1. strontium cadmium arsenide SrCd$_2$As$_2$ (P-3m1): G0W0 with spin-orbit coupling computed band gap 0.91 eV
2. Ba$_5$(BO$_3$)$_3$Br (C222$_1$): PBE0 volume 17.5 Å³ per atom
3. Cu2Ga2Se3S (C2): HSE06 hybrid DFT computed band gap 1.54 eV; vs experiment: CuGaS0.5Se1.5 (alloy, I-42d): optical gap = 1.67 eV (absorption)
4. mercury cadmium sulfide HgCd$_4$S$_5$ (R3m): r2SCAN meta-GGA magnetic moment 0.00 μB per atom
5. nickel chromium oxide NiCrO$_4$ (Cmcm): r2SCAN meta-GGA magnetic moment 0.00 μB per atom
6. PbCrO(BO3) (Pnma): HSE06 hybrid DFT largest atomic moment 2.41 μB, magnetisation 0.00 T, lead of parallel spins over the best other order -3 meV per magnetic atom
7. AgGa$_2$AsSe$_2$ (I-4m2): AFQMC on cohesion (with the RPA's size correction) cohesive energy by AFQMC 3.31 eV per atom, share of the cohesive energy that comes from correlation 46 %
8. ScZr3N4 (C2/m), (31-1) surface: r2SCAN meta-GGA work function 2.02 eV